Calculated properties

Compound, Space group, System, Functional, Remark, Mass-weighted displacement ΔQ between charge states +3 and +2 [amu^½ Å], Peak atomic displacement for the +3/+2 charge-state pair [Å]
wurtzite ZnO, P6₃mc, "vacant Zn site neighboring substitutional N on the O site (Va_Zn–N_O), spin-polarized, total moment 0 μB at charge state +3 and 1 μB at charge state +2, not the lowest-energy structure but a metastable one at charge state +2", DD-r2SCAN, it has rearranged away from the named sites; the same atoms are lower as another defect; one charge is never the lowest (negative U), 3.90, 0.26